Heusler ScCu<sub>2</sub>Ga
functional: r2SCAN+SOC
average DOS within approximately ±0.2 eV of the Fermi level: 0.315 states/eV per atom
average band velocity magnitude at E<sub>F</sub>: 6.463 10⁵ m/s